Simulation summary

We ran r²SCAN on orthorhombic SrPtIn (Pnma) and found that its net magnetic moment μ is 0.0 μB per atom.
We ran r2SCAN+rVV10 on Tl2ZnSnS4 (I-42m) and found that its calculated density is 6.16 g/cm3, its energy relative to competing phases is 30 meV atom⁻¹ and its energy of cohesion is 3.37 eV atom⁻¹.
When monoclinic MnCr2S4 (manganese thiochromite) (C2/m) is calculated with r2SCAN, quasi-harmonic to first order, the average linear CTE at room temperature (r2SCAN) is 10.7 ppm/K, the mean linear CTE (300–1000 K, r2SCAN) is 11.6 ppm/K, the average Grüneisen parameter at room temperature (r2SCAN) is 1.05 and the isochoric temperature derivative of pressure at room temperature from r2SCAN is 2.21 MPa/K.
When the (310) surface of zircon-type holmium chromate(V) is calculated with r²SCAN, the surface energy σ is 0.8 J m-2.
When pyrite-type magnesium ditelluride is calculated with r2SCAN+rVV10, the ΔH_f is -0.7 eV atom⁻¹.
When the (100) surface of half-Heusler ScPtSb (F-43m) is calculated with r²SCAN, the surface energy σ is 1.4 J m-2.
We ran r²SCAN on orthorhombic W2AlB2 (Cmmm) and found that its reflectivity at 58.4 nm (TDDFT) is 40.0 %, its reflectivity at 30.4 nm (TDDFT) is 0.24 %, its inverse absorption coefficient α⁻¹ at 58.4 nm from time-dependent density functional theory is 7.5 nm and its inverse absorption coefficient α⁻¹ at 30.4 nm from time-dependent density functional theory is 27.1 nm.
When delafossite AgFeO2 (R-3m) is calculated with r2SCAN+U with the gap of HSE06, with independent particles, the k_film(248 nm) is 1.55 and the thin-film refractive index (n) at λ = 248 nm is 3.00.
We ran r²SCAN on trigonal ordered Mg0.5Cd0.5Se0.5S0.5 (P3m1) and found that its lattice contribution to the thermal conductivity at room temperature, maximized over direction (Boltzmann equation, r2SCAN functional) is 10.69 W m⁻¹ K⁻¹.
We ran r²SCAN on hexagonal Lu3CdC2 (P6_3/mmc) and found that its calculated density is 9.45 g/cm3, its energy relative to competing phases is 28 meV atom⁻¹, its energy of cohesion is 5.30 eV atom⁻¹ and its electronic DOS g(E_F) is 0.40 per eV per atom.
When rhombohedral Ca3Ag4 (R-3) is calculated with GGA-PBEsol, the calculated density is 5.58 g/cm3, the energy relative to competing phases is 26 meV atom⁻¹ and the electronic DOS g(E_F) is 0.43 per eV per atom.
When tetragonal CsSrP (P4/nmm) is calculated with r²SCAN, the modulus of elasticity in shear is 9 GPa and the Young's modulus (Y) is 24 GPa.